First-principles data

hcp iron / DFT (r2SCAN) / total magnetic moment per atom: 2.77 Bohr magnetons per atom [experiment: Fe (bcc, Im-3m): saturation moment per atom = 2.2 μB]
Co2Rh3Pd (space group #63) / DFT (r2SCAN) / total magnetic moment per atom: 1.18 Bohr magnetons per atom
FrFeBr4 (space group #14) / r²SCAN+U+rVV10 / total magnetic moment per atom: 0.00 Bohr magnetons per atom
Ca3Ce2PaP6 (space group #12) / DFT (r2SCAN) / total magnetic moment per atom: 0.08 Bohr magnetons per atom